Simulation summary

DFT (PBEsol) predicts that tetrataenite (NiFe) (+1.12% [100]/[001] shear strain) has a mean NN distance of 2.467 Å, a shortest Ni–X distance (X in the first shell) of 2.467 Å and a longest center-to-vertex distance in the Ni coordination polyhedron of 2.493 Å.
DFT (PBEsol) predicts that In4BiS3 [I4/mmm] (at 6 GPa) has an average DOS within approximately ±0.2 eV of the Fermi level of 0.342 states/eV per atom.
r²SCAN+D3(BJ) predicts that triclinic C2H8ClN5O [P-1, triclinic] (under uniaxial strain of -3% in the [001] direction) (remark: doubtful) has an orientationally averaged effective hole mass (harmonic average) of 4.095 m_e.
SCAN+rVV10 predicts that hexagonal Hf6VSb2 [P-62m, hexagonal] (remark: doubtful: it includes the strain energy of another functional's geometry) has a formation energy from the elements of -0.36 eV per atom.
rMS-RPBEl gives tetragonal ZrNi2Si2 [I4/mmm, tetragonal] ((100) in-plane biaxial strain of -2%) an average DOS within approximately ±0.2 eV of the Fermi level of 0.519 states/eV per atom.
r2SCAN meta-GGA gives monoclinic MnVB6 [Cm, monoclinic] a formation energy from the elements of -0.34 eV per atom.
rev-vdW-DF2 predicts that hexagonal tin ditelluride [P63mc, hexagonal] (under uniaxial strain of +3% in the [0001] direction) has an average DOS within approximately ±0.2 eV of the Fermi level of 0.587 states/eV per atom, an E(ε) − E(0) of 2.708 meV atom⁻¹ and a uniaxial normal stress (compression negative) of 0.893 GPa.
r2SCAN meta-GGA gives rhombohedral Ta7Pd6 [R-3m, rhombohedral] a formation energy from the elements of -0.19 eV per atom.
vdW-DF-cx predicts that monoclinic Ba3IrO6 [C2/m, monoclinic] ((010) in-plane biaxial strain of -2.4%) has a max. atomic spin moment ms of 1.428 μB.
MACE-MPA-0 (machine-learned potential) gives rhombohedral Mn2Pt3Ni2 [R3m, rhombohedral] a K0 of 178 GPa.
rev-vdW-DF2 predicts that Li2RhGa [F-43m] has an average DOS within approximately ±0.2 eV of the Fermi level of 0.334 states/eV per atom and a Fermi velocity averaged over the Fermi surface of 7.692 10⁵ m/s.
vdW-DF-cx gives tetragonal Sc2CrAg [P4/mmm, tetragonal] a magnetic moment per atom of 0.51 μB per atom.